Computed values

| Crystal | Symmetry | System | Functional | Remark | Result |
|---|---|---|---|---|---|
| amorphous Si2N2O with 1.7 NH2, 3.4 OH and 3.4 NH per nm² | - | etch step (*O)SiF3 + HCl(g) → *OH + SiClF3(g) (HCl breaking the last Si-O back bond; once the site has reacted with 2 HF; the site also has a dative bond to *NH2), at the Si that starts bonded to F at 1.64, F at 1.64, F at 1.67, N at 1.75 and O at 1.77 Å, whose 1.77 Å bond breaks, 1.18 nm² cell | RPBE//r2SCAN+rVV10 | r2SCAN+rVV10 missed its lab check on barriers; a higher saddle may lie on the way; a proton is already shared or passed in the adsorbed state; includes a rearrangement after desorption; its edge-sharing tetrahedra may be unusually reactive; one patch of a glass that a learned potential made; one site of one small amorphous model; other bonds change too; the reference surface relaxed to a lower form; the surface is metastable, as it has a lower form | overall Ea (max. rise from any state to a later one, incl. desorption) 2.96 eV |
| vanadium aluminium carbide | P63/mmc, hexagonal | platinum diffusing by the vacancy mechanism, Al-site substitutional–vacancy pair, vacancy also on the Al site | r²SCAN | this method missed its lab check; diffusion in real samples may be far faster | activation energy of diffusion with equilibrium vacancies, referenced to bulk Al 3.98 eV |